DFT results

Formula	Space group	Functional	Result
GdRbSe2	R-3m	PBE	largest site-resolved magnetic moment 6.91 Bohr magnetons; magnetization 0.00 T; energy by which FM order is favored over the best competing order -4 meV per magnetic atom
Ni3ZnO4	Pm-3m	r²SCAN	G 95 GPa; elastic modulus (E) 248 GPa
MnNiLa2O6	Pmma	r²SCAN	heat of formation -2.81 eV atom⁻¹
double perovskite TaAlSr2O6	-	PBE	net spin moment 0.00 Bohr magnetons per atom